T-phase (P42/nmc) HfO<sub>2</sub> (101) film with 5 layers of metal ions and vacuum on both sides, 4 O removed from each face of the 45 Å² slab cell with 2 F added for each one, indexed using cell edges of 3.6, 3.6 and 5.2 Å | r2SCAN+rVV10 (remark: not checked against measurements; it may have no barrier to the lower form; only metastable) | mean bond length of F bound to 1 cation (at the surface) 1.88 Å | mean Bader charge of F bound to 1 cation (at the surface) -0.65 e | mean bond length of F bound to 2 cations (at the surface) 2.12 Å | mean Bader charge of F bound to 2 cations (at the surface) -0.73 e | mean bond length of F bound to 3 cations (at the surface) 2.24 Å | mean Bader charge of F bound to 3 cations (at the surface) -0.78 e
T-phase (P42/nmc) ZrO<sub>2</sub> (112) film with 8 layers of metal ions and vacuum on both sides, HF adsorbed on both surfaces at 3 per 37 Å² each, indexed to lattice parameters 3.6, 3.6 and 5.2 Å | r2SCAN+rVV10 (remark: not checked against measurements; it may have no barrier to the lower form; only metastable) | mean bond length of F bound to 1 cation (at the surface) 1.98 Å | mean Bader charge of F bound to 1 cation (at the surface) -0.74 e | mean bond length of F bound to 2 cations (at the surface) 2.19 Å | mean Bader charge of F bound to 2 cations (at the surface) -0.79 e | mean bond length of O bound to 3 cations (at the surface) 2.08 Å | mean Bader charge of O bound to 3 cations (at the surface) -1.31 e
free-standing (001)-oriented anatase TiO<sub>2</sub> film (I41/amd, 6 cation layers thick), double-sided adsorption, 3 HF per side per (2×2) cell of 57 Å² | r2SCAN+rVV10 (remark: not checked against measurements) | mean bond length of F bound to 1 cation (at the surface) 1.84 Å | mean Bader charge of F bound to 1 cation (at the surface) -0.69 e | mean bond length of F bound to 2 cations (at the surface) 2.02 Å | mean Bader charge of F bound to 2 cations (at the surface) -0.76 e | mean bond length of O bound to 2 cations (at the surface) 1.82 Å | mean Bader charge of O bound to 2 cations (at the surface) -1.07 e
a free-standing (-111) film of 8 cation layers cut from monoclinic (P21/c) Hf0.5Zr0.5O2, Hf and Zr in alternate planes, with 4 × (O replaced by 2 F) on each face per 44 Å² cell | r2SCAN+rVV10 (remark: not checked against measurements) | mean bond length of F bound to 1 cation (at the face with the higher vacuum level) 1.88 Å | mean Bader charge of F bound to 1 cation (at the face with the higher vacuum level) -0.64 e | mean bond length of F bound to 2 cations (at the face with the higher vacuum level) 2.15 Å | mean Bader charge of F bound to 2 cations (at the face with the higher vacuum level) -0.72 e | mean bond length of F bound to 3 cations (at the face with the higher vacuum level) 2.27 Å | mean Bader charge of F bound to 3 cations (at the face with the higher vacuum level) -0.79 e
a free-standing (100) film of 6 cation layers cut from θ (C2/m) Al2O3, indexed on a 11.8 × 2.9 × 5.6 Å cell, 2×1 cell, with 1 × (O replaced by 2 F) on each face per 33 Å² cell | r2SCAN+rVV10 (remark: not checked against measurements) | mean bond length of F bound to 1 cation (at the surface) 1.67 Å | mean Bader charge of F bound to 1 cation (at the surface) -0.85 e | mean bond length of F bound to 2 cations (at the surface) 1.92 Å | mean Bader charge of F bound to 2 cations (at the surface) -0.90 e | mean bond length of O bound to 3 cations (at the surface) 1.82 Å | mean Bader charge of O bound to 3 cations (at the surface) -1.65 e
(010)-oriented freestanding β-Ga<sub>2</sub>O<sub>3</sub> (C2/m) film 10 cation layers thick, 3 O removed from each face of the 69 Å² slab cell with 2 F added for each one, indexed using cell edges of 12.2, 3.0 and 5.8 Å | r2SCAN+rVV10 (remark: not checked against measurements) | mean bond length of F bound to 1 cation (at the surface) 1.76 Å | mean Bader charge of F bound to 1 cation (at the surface) -0.72 e | mean bond length of F bound to 2 cations (at the surface) 1.92 Å | mean Bader charge of F bound to 2 cations (at the surface) -0.74 e | mean bond length of O bound to 2 cations (at the surface) 1.81 Å | mean Bader charge of O bound to 2 cations (at the surface) -1.19 e